1. 4H-silicon carbide [No. 186], B<sub>C</sub>-Cl<sub>C</sub> associate, 4H polytype, charge 0, C1 symmetry, atom: the defect's B, with 4 Si as neighbours: r2SCAN highest single-atom vibrational wavenumber with all other atoms frozen 885 1/cm, Einstein-oscillator wavenumber ν̃_E for one atom vibrating along its second-stiffest axis in an otherwise rigid lattice 821 1/cm, Einstein-oscillator wavenumber ν̃_E for one atom vibrating along its axis of smallest force constant in an otherwise rigid lattice 749 1/cm